Computed values

| Compound | Symmetry | Case | Functional | Workfunction [eV] |
|---|---|---|---|---|
| AuCuSn8(100) surface | C222 | 6.7 Å film | revPBE | 3.71 |